DFT results

Crystal  Symmetry  Case  Functional  Remark  Result  lab value
Li6PSe5Cl  F-43m  -  HSE  -  computed smallest direct gap 2.278 eV  -
GeS7Sb4  P-3m1  -  HSEsol  -  computed smallest direct gap 0.717 eV  -
Hf2S2Se4Ti  P3m1  under 0.5 GPa  rVV10  doubtful: the gap is so narrow that the bands may be crossed or inverted  computed smallest direct gap 0.132 eV  -
Br2Cl4Rb2Te  I4/mmm  -  SCAN  -  computed smallest direct gap 2.771 eV  -
cesium rubidium palladium hydride (CsRb3Pd2H8)  P-4  under 2 GPa  HSEsol  -  computed smallest direct gap 4.249 eV  -
sodium barium tantalum oxide (NaBa4Ta3O12)  Im-3m  -  HSE  -  computed smallest direct gap 4.694 eV  -
ClITeZr  R3m  -  DFT-LDA  -  computed smallest direct gap 0.785 eV  -
calcium zinc oxide (Ca2ZnO3)  P-3m1  -  mBEEF  -  computed smallest direct gap 3.828 eV  -
As2Ga3N  I-4m2  -  HSE  -  computed smallest direct gap 0.269 eV  -
Cd2Al3GaSe8  C2  -  DFT-LDA  -  computed smallest direct gap 1.754 eV  -
Sr2NaO2I  R-3m  -  evGW@r2SCAN  -  computed smallest direct gap 3.842 eV  -
Cd4Pb6S5Se4Te  Pm  [100] axis strained by -4.5%, remaining dimensions unchanged  GGA-PBEsol  doubtful: the gap is so narrow that the bands may be crossed or inverted  computed smallest direct gap 0.058 eV  -
C34H16  P2_1/c  -  HSE06+D3  -  computed smallest direct gap 2.043 eV  -
C7H5Br2NO2  P-1  under 4.5 GPa  B3LYP  -  computed smallest direct gap 4.061 eV  -
lanthanum aluminum fluoride (LaAlF6)  Fm-3m  [110] axis strained by +2%, remaining dimensions unchanged  HSE  -  computed smallest direct gap 9.160 eV; energy relative to the unstrained cell 2.836 meV/atom; uniaxial stress, positive in tension 2.531 GPa  -
CdSnAs2  Ama2  -1.5% biaxial strain in the (001) plane  HSE  doubtful  computed smallest direct gap 0.339 eV  unstrained CdSnAs2 (chalcopyrite, I-42d): band gap = 0.26 eV (298 K)
ZnInGaSe3Te  P1  -1.2% uniaxial strain along [100]  HSE  -  computed smallest direct gap 1.949 eV; hole mass (harmonic mean over directions) 0.333 m_e; energy relative to the unstrained cell 0.465 meV/atom; uniaxial stress, positive in tension -0.396 GPa  -
lead hafnium sulfide (PbHfS3)  R3c  ε_biax = -1.6% in the (0001) plane  B1WC  -  computed smallest direct gap 2.114 eV  -
beryllium cadmium telluride (BeCd5Te6)  P3m1  under biaxial strain of +2.4% in the (11-20) plane, other dimensions fixed  HSE  -  computed smallest direct gap 1.425 eV  -
Au4Sc4SeTe7  R3m  -  HSE  -  computed smallest direct gap 0.862 eV  -
dolomite C2CaMgO6  R-3  [11-20] axis strained by +1.6%, remaining dimensions unchanged  HSE  -  computed smallest direct gap 7.661 eV  -
CdCu4S4Se4Si2Zn  P1  +1% [010] uniaxial strain  N12-SX  -  computed smallest direct gap 2.038 eV  -
Br2FHSr2  P-4m2  lattice parameters set to Ba2HFBr2 values  r2SCANh  -  computed smallest direct gap 5.277 eV  -
C6H6Se6  P2_1/c  lattice parameters set to C6H6S6 values  PBEsol+D3  -  computed smallest direct gap 1.594 eV  -
lithium niobium selenide (LiNbSe3)  R-3  -  HSE  -  computed smallest direct gap 1.427 eV  -
C10H10Br2N2Pd  C2/m  ε_biax = -1% in the (100) plane  r2SCAN+rVV10  -  computed smallest direct gap 2.398 eV  -
Mg3S4Se2Zn3  P3m1  -1% [1-100] uniaxial strain  r2SCAN50  -  computed smallest direct gap 5.675 eV  -
C5H8F4N2O  C2/c  -  DD-r2SCANH  -  computed smallest direct gap 9.395 eV  -
tetragonal AgGaS2  -  ε_biax = +0.8% in the (100) plane  HSE  -  computed smallest direct gap 2.251 eV; hole mass (harmonic mean over directions) 0.564 m_e; energy relative to the unstrained cell 0.501 meV/atom; mean in-plane stress, positive in tension 0.530 GPa  unstrained AgGaS2 (chalcopyrite, I-42d): band gap = 2.64 eV (298 K, direct)
ytterbium bismuth oxide (YbBiO4)  I4_1/amd  -  r²SCAN  4f levels left out  computed smallest direct gap 1.235 eV  -
paraguanajuatite (Bi2Se3)  -  [11-20] axis strained by +1%, remaining dimensions unchanged  HSE06+D3  -  computed smallest direct gap 0.920 eV; energy relative to the unstrained cell 0.728 meV/atom; uniaxial stress, positive in tension 0.801 GPa  unstrained Bi2Se3 (tetradymite type, R-3m): band gap = 0.28 eV
CuNa5O2Te  P4/mmm  -  HSE  -  computed smallest direct gap 2.916 eV; hole mass (harmonic mean over directions) 0.841 m_e  -